Computed values

compound; space group; functional; result
SrCaU2O8 (strontium calcium uranium oxide); P2/m; DFT-HSE06; computed minimum direct band gap 3.66 eV
Ba2Sr3O(O2)4; C2/m; DFT-HSE06; "computed minimum direct band gap 4.29 eV; computed E_g^SOC 4.27 eV"
AgCu2TaS4 (silver copper tantalum sulfide); P-42m; DFT-HSE06; computed minimum direct band gap 3.37 eV
MgCuPS4; I-4; DFT-HSE06; computed minimum direct band gap 3.57 eV
CmZrO4; Fd-3m; DFT-HSE06; computed minimum direct band gap 1.22 eV
Mg2Cd2OF6; Fd-3m; DFT-HSE06; "computed minimum direct band gap 4.44 eV; computed E_g^SOC 4.40 eV"
ReTi2Cu6Cs3Te4Se8; P1; r2SCANh; "computed minimum direct band gap 0.57 eV; computed E_g^SOC 0.55 eV; ρ_calc 4.78 g/cc"
KBa2NiCl3 (potassium barium nickel chloride); P4/mmm; DFT-HSE06; "computed minimum direct band gap 1.09 eV; computed E_g^SOC 1.09 eV"
CaRhOHTe2; R3m; r2SCAN+rVV10; computed minimum direct band gap 1.03 eV
BaSr2BiI3 (barium strontium bismuth iodide); P3121; DFT-HSE06; "computed minimum direct band gap 1.69 eV; computed E_g^SOC 1.19 eV; ρ_calc 4.67 g/cc; signed distance to the hull of all other phases (positive above) 8 meV/atom"
LaYO4; P21/m; DFT-HSE06; computed minimum direct band gap 5.48 eV
Ga2YLaCa2O8; P21/m; HSEsol; "computed minimum direct band gap 5.24 eV; ρ_calc 4.74 g/cc; signed distance to the hull of all other phases (positive above) 6 meV/atom"